Calculated properties

At the r2SCAN level, Zr$_3$NiAl$_3$Ge$_2$ (P$\bar{6}$2m) shows an average partial charge on zirconium by Bader partitioning of 1.37 e, an average partial charge on nickel by Bader partitioning of -3.06 e, an average partial charge on aluminum by Bader partitioning of 1.15 e and an average partial charge on germanium by Bader partitioning of -2.25 e.
According to r2SCAN+rVV10, Li$_2$SeCl$_6$ (R$\bar{3}$) has a conduction-band effective mass of 3.80 mₑ.
According to r2SCAN+rVV10, ScTa$_2$S$_6$ (C2/m) has a real part of the dielectric constant at a wavelength of 633 nm of 12 and an ε$_2$ at 633 nm of 6.6.
According to r2SCAN, NbCoNi$_2$ (Amm2) has a g(E$_F$) of 0.26 per eV per atom.
According to HSE06, Ca$_3$InAs$_2$N (Immm) has a calculated E$_g$^dir of 0.08 eV and a calculated SOC-corrected band gap of 0.00 eV.
At the r2SCAN level, Sc8Ru2Pd (Imm2) shows an interband ε$_2$ at 0.5 eV of 48, an interband ε$_2$ at 0.75 eV of 24, an interband ε$_2$ at 1 eV of 17, an interband ε$_2$ at 1.25 eV of 24, an interband ε$_2$ at 1.5 eV of 26 and an interband ε$_2$ at 2 eV of 19.
According to r2SCAN, LaRhSi$_2$ (P2$_1$/m) has a g(E$_F$) of 0.66 per eV per atom.
According to r2SCAN+rVV10, CsNa3Pb4Cl12 (Im-3) has an energy above the convex hull of 69 meV/atom, a cohesive energy per atom of 3.31 eV/atom, a ρ of 3.99 g/cm3 and a formation energy per atom including spin-orbit coupling of -1.635 eV/atom.
According to r2SCAN+U, orthorhombic F6 Na2 U1 (Immm, no. 71) has a m*$_{DOS}$ (electrons) of 37 mₑ, an effective DOS N$_c$ (T = 300 K) of 5.7e+21 cm^-3, an energy difference from the first conduction band to the next with the same spin of 0.05 eV, a m$_{dh}$* of 39 mₑ, a valence-band effective DOS at 300 K of 6e+21 cm^-3 and an energy offset ΔE to the next same-spin valence band of 0.19 eV.
At the r2SCAN level, MgVAsO$_6$ (P$\bar{3}$1c) shows a m$_h$ (∥ ab) of 5.3 mₑ and an effective hole mass along the crystallographic c axis of 1.2 mₑ.
At the r2SCAN+rVV10 level, C$_{14}$H$_{12}$N$_2$O$_8$ (P$\bar{1}$) shows an E(VB) − E(VB−1) of 0.18 eV.
At the r2SCAN level, SrAu3Sn (I4mm) shows a DOS(E$_F$) (with SOC) of 0.41 per eV per atom.